Simulation summary

We ran r2SCAN meta-GGA on LaIrSi$_{3}$ (lanthanum iridium silicide) (I4mm, no. 107) (face: (1 1 0), rich: Si) and found that its γ_(110) (most stable termination, Si-rich limit) is 1.11 J/m^2 and its work function of the most stable (110) termination in the Si-rich limit is 4.56 eV.